First-principles data

Ce₂MgNi₂ (P4/mbm)
functional: r²SCAN
number of 5d electrons per cerium atom in filled states: 2.9
occupied Ce 5d band centre relative to E_F: -2.01 eV
number of 4f electrons per cerium atom in filled states: 1.1
occupied Ce 4f band centre relative to E_F: -0.70 eV
number of 3d electrons per nickel atom in filled states: 8.8
occupied Ni 3d band centre relative to E_F: -2.06 eV

F₈IK₂Rb (I-4m2)
functional: r²SCAN + SOC
spin splitting of the valence band: 3 meV
conduction-band spin-orbit splitting Δ_SO: 0.98 eV
conduction-electron spin splitting: 0.00 meV

Ag₂AuBa₆Pd (P2₁/c)
functional: r²SCAN
mean atoms-in-molecules (AIM) basin volume for Ba: 37.6 Å^3
mean atoms-in-molecules (AIM) basin volume for Pd: 43.0 Å^3
mean atoms-in-molecules (AIM) basin volume for Ag: 53.9 Å^3
mean atoms-in-molecules (AIM) basin volume for Au: 46.8 Å^3

Mg2CrTiN4 (P2/m)
functional: r²SCAN
V/N: 9.5 Å³/atom

In₃PtY₁₀ (P6₃/mmc)
functional: r²SCAN
calculated band gap E_g: 0.00 eV

Al₃CuPd₂ (P4/mmm)
functional: r²SCAN
number of 4d electrons per palladium atom in filled states: 9.4
occupied Pd 4d band centre relative to E_F: -4.31 eV
number of 3d electrons per copper atom in filled states: 9.7
occupied Cu 3d band centre relative to E_F: -4.22 eV
number of 3p electrons per aluminum atom in filled states: 2.3
occupied Al 3p band centre relative to E_F: -4.49 eV

F₆NiTl₂V (Fm-3m)
functional: r²SCAN+U
opposite-spin valence band edge below the VBM: 2.59 eV
opposite-spin CBM relative to the overall CBM: 0.23 eV

Ba3CaRu2O9 (P-3m1)
functional: r²SCAN
n-type DOS effective mass: 5.0 mₑ
N_c at 300 K: 2.8e+20 cm^-3
splitting between the lowest CB and the next like-spin CB: 0.18 eV
effective mass of holes: 3.2 mₑ
valence band DOS mass: 8.6 mₑ
effective density of states in the valence band at 300 K: 6.3e+20 cm^-3

Ti4V3Mo4 (C2/m)
functional: r²SCAN
elastic stiffness constant C11: 231 GPa
elastic stiffness constant C12: 140 GPa
elastic stiffness constant C13: 116 GPa
elastic stiffness constant C22: 211 GPa
elastic stiffness constant C23: 112 GPa
elastic stiffness constant C33: 249 GPa

C₈H₆Br₄ (P-1)
functional: r²SCAN+rVV10
rate of change of the band gap with pressure: -152 meV/GPa
calculated volumetric deformation potential of the energy gap: 1.74 eV
calculated direct-gap volume deformation potential a_V: 1.70 eV
K: 11.5 GPa

KMg₂NaSb₂ (P4mm)
functional: HSE06
calculated smallest direct band-gap energy E_g,dir: 1.66 eV
calculated fundamental gap including spin–orbit effects: 1.43 eV
calculated smallest same-k valence-to-conduction gap with SOC: 1.45 eV

Ge₃Ir₂RuSc₃ (Amm2)
functional: r²SCAN
average QTAIM charge of Sc: 1.61 e
average QTAIM charge of Ru: -0.71 e
average QTAIM charge of Ir: -1.21 e
average QTAIM charge of Ge: -0.57 e

Au₂BiSn (Pm)
functional: r²SCAN
enthalpy of formation: -0.03 eV per atom

BeSe₄Zn₃ (P-43m)
functional: GW (G0W0@r²SCAN)
calculated smallest direct band-gap energy E_g,dir: 3.39 eV
quasiparticle renormalization factor Z at the VBM: 0.79
QP weight at the CBM: 0.81
calculated fundamental gap including spin–orbit effects: 3.27 eV
calculated smallest same-k valence-to-conduction gap with SOC: 3.27 eV

Al₂Hf₄In₅ (P2/m)
functional: r²SCAN
ρλ figure of merit along the worst transport axis: 48.0 ×10⁻¹⁶ Ω m²

C₁₀H₁₂O₃ (P-1)
functional: r²SCAN+rVV10 shifted to the HSE06 gap
static index of refraction (electronic only): 1.72
ion-clamped dielectric constant: 2.96
RI at 589 nm: 1.76
birefringence in the long-wavelength limit: 0.306
birefringence at 589 nm: 0.338
Abbe number: 28